Compound  Symmetry  Functional  Remark  Formation enthalpy [eV per atom]
Zn4Ca4Si3Ge  Imm2, orthorhombic  DFT-PBEsol  -  -0.5
ordered Ta0.5Nb2.5N5  Cm, monoclinic  DFT-PBEsol  -  -1.0
AgAuPdY  I-4m2, tetragonal  DFT-PBEsol  -  -0.6
In4AlAsBi4  R3m, rhombohedral  PET-MAD-S 1.6+D3(BJ) (machine-learned potential)  -  -0.1
Sc2Sn  P63/mmc  DFT-HSE06  -  -0.6
NbRb2SeI2Br3  Fmm2, orthorhombic  DFT (LDA)  -  -1.4
W4Al  I4/m, tetragonal  RPA@r²SCAN  -  0.0
Sn2GeSiO8  C2/m, monoclinic  BEEF-vdW  -  -1.8
ZnKRbO2  I4mm, tetragonal  DFT-HSE06  -  -1.3
Ga5N4Sb  Cm  DFT-PBEsol  -  -0.2
ScAgTe2  P-421m  SCAN  doubtful: it includes the strain energy of another functional's geometry  -0.9
Zn2HgS3  C2, monoclinic  DFT-r2SCAN  -  -0.6
WC-type ZrSe  P-6m2  DFT-HSE06  -  -1.6
Fe4RuV  F-43m, cubic  AM05  doubtful: it includes the strain energy of another functional's geometry  0.1
BiMg4PN6  Cm, monoclinic  PET-OMat-S+D3(BJ) (machine-learned potential)  -  -0.6
CaRb2Br2I2  I4/mmm, tetragonal  DFT-r2SCAN  -  -2.1